LDA run on TiNb5Mo6 [Immm] (remark: doubtful: it includes the strain energy of another functional's geometry) finished: formation energy from the elements = -0.1 eV per atom